Compound, Symmetry, Case, Functional, Calculated widest gap near the Fermi level [eV], Calculated gap between filled and empty levels [eV]
Sb4SeTe5, Cm, "S substituting for Te (site 3 of 5), 1 in 15", HSE06+D3(BJ), 0.349, 0.349